First-principles data

LAK with a full core hole on r2SCAN geometries predicts that an O atom (neighbours Ga at 2.08 Å (which has 4 O), In at 2.09 Å (5 O), In at 2.14 Å (5 O), In at 2.50 Å (6 O); 2.47 Å from the defect) at an O vacancy (charge +2; the missing O was bonded to 1 In, 1 Ga and 1 Zn; nearest metals Ga at 2.2 Å, In at 2.5 Å, Zn at 2.6 Å, In at 3.1 Å and Ga at 3.5 Å) in non-crystalline In–Ga–Zn oxide with [In]:[Ga]:[Zn] = 3:2:1 (broadening of 1 eV, energy axis shifted so the ZnO peak matches experiment) (remark: not checked against measurements; a learned potential made the glass) has an O K-edge absorption cross section at the 1st of 3 peaks of 1.21 Mb, a peak absorption cross section at the oxygen K edge (2nd peak out of 3) of 0.80 Mb and an oxygen K-edge X-ray absorption cross section at peak 3 of 3 of 0.40 Mb.
r2SCAN gives V on Ti's site in amorphous Ti38B25N37 (mean over sites) (remark: not checked against measurements; a learned potential made the glass) a substitution energy relative to bulk V and bulk Ti of 0.95 eV.
LAK on r2SCAN geometries predicts that a Ga atom (bonded to 4 O; 3.74 Å from the defect) at interstitial H (charge -1; as H on metal; nearest metals Ga at 1.7 Å, Zn at 1.8 Å, Ga at 2.2 Å, Zn at 3.0 Å and Ga at 3.1 Å) in amorphous Ga-Zn oxide (Ga:Zn = 2:1) (remark: such values missed their lab check; a learned potential made the glass; usually not the lowest form at this charge) has a ⁷¹Ga quadrupolar coupling constant C_Q of 13.2 MHz.
r2SCAN on HSE06 geometries predicts that a Sb_N center in wurtzite AlN (P63mc) (charge +1, spin 1/2, about C3v symmetry, nucleus: N with 4 Al at 1.87 to 1.92 Å, 3.29 Å from the atom with the most spin, mean of 3 alike) has a ¹⁴N nuclear quadrupole coupling constant of 0.43 MHz and a local spin population from Voronoi analysis of 0.042 electrons.